First-principles data

A (100) slab of Pb$_{5}$S$_{4}$Te in Immm (8.5 Å film) was studied in vdW-DF3-opt1 (remark: doubtful: it includes the strain energy of another functional's geometry), where its specific surface energy equals 0.4 J/m2.

A (100) slab of Mg$_{2}$Pd$_{2}$In$_{3}$ in C2/m (13.7 Å film) was studied in r2SCAN+SOC (remark: doubtful: it includes the strain energy of another functional's geometry), where its specific surface energy equals 1.0 J/m2.

A (11$\bar{2}$0) slab of TaMoSi$_{2}$C$_{4}$ in P3m1 (7.8 Å film) was studied in TM (remark: doubtful: it includes the strain energy of another functional's geometry), where its specific surface energy equals 2.3 J/m2.

A (100) slab of YTi$_{2}$Co$_{2}$ in I4/mmm (16.4 Å film) was studied in DFT-HSE06 (remark: doubtful: it includes the strain energy of another functional's geometry), where its specific surface energy equals 1.9 J/m2.